{"formula": "the reaction HCOOH* → CHOH* + O* on Ru(10-15) precovered with 1.8 (Cp) per nm²", "case": "1.69 nm² cell", "xc": "RPBE//rev-vdW-DF2", "forward barrier E_a,fwd, referenced to the adsorbed reactant [eV]": 0.92, "reverse reaction barrier with respect to separately adsorbed products [eV]": 1.68}
{"formula": "decomposition of surface-bound RhCl3 to surface-bound RhCl2 and Cl on Rh(111) with 7.0 coadsorbed CH3 per nm²", "case": "surface cell area 1.01 nm²", "xc": "RPBE//rev-vdW-DF2", "remark": "the saddle has no imaginary mode on a rigid slab", "forward barrier E_a,fwd, referenced to the adsorbed reactant [eV]": 0.54, "TS energy vs. gas-phase reactant [eV]": -0.80}
{"formula": "reaction Ru(tmm)(CO)3* → Ru(CO)3* + tmm* on Al-terminated RuAl(100) precovered with 6.2 CH3 per nm²", "case": "1.61 nm² cell, tmm: trimethylenemethane", "xc": "r²SCAN+rVV10//rev-vdW-DF2", "remark": "the same calculation in rev-vdW-DF2 missed its lab check on clean surfaces' barriers; a lower path may have been missed; DFT didn't follow the whole path; the saddle is mainly another motion than the bond's breaking", "forward barrier E_a,fwd, referenced to the adsorbed reactant [eV]": 1.53, "TS energy vs. gas-phase reactant [eV]": 0.71}
{"formula": "decomposition of surface-bound H2O to surface-bound OH and H on Ir(111) with 7.8 coadsorbed CO per nm²", "case": "surface cell area 1.03 nm²", "xc": "RPBE//rev-vdW-DF2", "remark": "the layer rearranges into a higher form than its reference, and a lower one may exist; the reactant is unbound in this method, so this means little", "forward barrier E_a,fwd, referenced to the adsorbed reactant [eV]": 1.02}
{"formula": "reaction TiCpCl3* → TiCl3* + (Cp)* on Si-terminated C54-TiSi2(111) precovered with 13.9 H per nm²", "case": "surface cell area 1.36 nm²", "xc": "RPBE//rev-vdW-DF2", "remark": "the surface itself rearranges; may include a further rebuilding of the surface; the path may rise further; a lower path may have been missed; only an estimate, as no saddle converged; the reactant is unbound in this method, so this means little", "forward barrier E_a,fwd, referenced to the adsorbed reactant [eV]": 2.24}
{"formula": "formation of acac* and Si(CH3)2* from Si(CH3)2(OC(CH3)(CHC(CH3)(O)))* on the (111) surface of platinum", "case": "acac: acetylacetonate", "xc": "rev-vdW-DF2", "remark": "this method missed its lab check", "forward barrier E_a,fwd, referenced to the adsorbed reactant [eV]": 0.72}
{"formula": "dissociation of adsorbed SiH3N(CH3)2 into adsorbed SiH2N(CH3)2 and H on the Cl-covered, Si-terminated NiSi2(111) surface (8.7 Cl nm⁻²)", "case": "surface cell area 1.15 nm²", "xc": "RPBE//rev-vdW-DF2", "remark": "the surface itself rearranges; the layer rearranges into a higher form than its reference, and a lower one may exist; the reactant is unbound in this method, so this means little", "forward barrier E_a,fwd, referenced to the adsorbed reactant [eV]": 2.31}
{"formula": "the reaction MoO2Cl2* → MoO2Cl* + Cl* on Mo(321) precovered with 7.2 CO per nm²", "case": "1.11 nm² cell", "xc": "optB88-vdW//rev-vdW-DF2", "remark": "the same calculation in rev-vdW-DF2 missed its lab check on clean surfaces' barriers; the layer rearranges into a higher form than its reference, and a lower one may exist; it may split as it lands; the barrier may be too high, as the path starts above the reactants' lowest state; the surface itself rearranges", "forward barrier E_a,fwd, referenced to the adsorbed reactant [eV]": 0.73}
{"formula": "Si2Cl6* → SiCl2SiCl3* + Cl* on the Si-terminated Mo5Si3(110) surface", "xc": "r²SCAN+rVV10//rev-vdW-DF2", "remark": "the same calculation in rev-vdW-DF2 missed its lab check", "forward barrier E_a,fwd, referenced to the adsorbed reactant [eV]": 0.33, "TS energy vs. gas-phase reactant [eV]": -0.22}
{"formula": "elementary step Ta((CH3)3CNH2)(NH)* → Ta(NH)* + (CH3)3CNH2* over ε-TaN(10-11) with N termination", "xc": "optB88-vdW//rev-vdW-DF2", "remark": "the same calculation in rev-vdW-DF2 missed its lab check", "forward barrier E_a,fwd, referenced to the adsorbed reactant [eV]": 1.17}
{"formula": "reaction Zr(C2H4)CpCl2* → ZrCpCl2* + C2H4* on Al-terminated D023-ZrAl3(110)", "xc": "RPBE//rev-vdW-DF2", "forward barrier E_a,fwd, referenced to the adsorbed reactant [eV]": 0.01}
{"formula": "I transfer from adsorbed MoOI2 to the Mo/Si-terminated tetragonal MoSi2(110) surface to give MoOI* and I*", "xc": "r²SCAN+rVV10//rev-vdW-DF2", "remark": "the same calculation in rev-vdW-DF2 missed its lab check; the saddle has no imaginary mode on a rigid slab", "forward barrier E_a,fwd, referenced to the adsorbed reactant [eV]": 0.51}
{"formula": "reaction NiCp(NO)* → Ni(NO)* + (Cp)* on Al/Ni-terminated NiAl(110) precovered with 22.4 Ni per nm²", "case": "surface cell area 0.94 nm²", "xc": "r²SCAN+rVV10//rev-vdW-DF2", "remark": "the same calculation in rev-vdW-DF2 missed its lab check on clean surfaces' barriers; the surface itself rearranges; may include the slab's own magnetism; the layer rearranges into a higher form than its reference, and a lower one may exist; an adsorbed state may be short-lived; only an estimate, as no saddle converged", "forward barrier E_a,fwd, referenced to the adsorbed reactant [eV]": 0.29}
{"formula": "dissociation of adsorbed SiH3CH3 into SiH2CH3* and H* on Si-terminated NbSi2(10-12) bearing 3.9 N(CH3)2 per nm²", "case": "surface cell area 1.53 nm²", "xc": "RPBE//rev-vdW-DF2", "remark": "an adsorbed state may be short-lived; the layer rearranges into a higher form than its reference, and a lower one may exist; the reactant is unbound in this method, so this means little", "forward barrier E_a,fwd, referenced to the adsorbed reactant [eV]": 0.90}
{"formula": "CH3C(O)CC(CH3)O loss from surface-bound Co(CH3C(O)CC(CH3)O), with both fragments remaining adsorbed, on Co/Si-terminated CoSi2(110)", "xc": "rev-vdW-DF2", "remark": "this method missed its lab check; the barrier may be too low, as DFT didn't follow the whole path", "forward barrier E_a,fwd, referenced to the adsorbed reactant [eV]": 0.37}
{"formula": "the reaction Hf(HN(CH3)2)(N(CH3)2)3N* → Hf(N(CH3)2)3N* + HN(CH3)2* on Hf/N-terminated HfN(100)", "xc": "r²SCAN+rVV10//rev-vdW-DF2", "remark": "the same calculation in rev-vdW-DF2 missed its lab check; only an estimate, as no saddle converged", "forward barrier E_a,fwd, referenced to the adsorbed reactant [eV]": 1.11}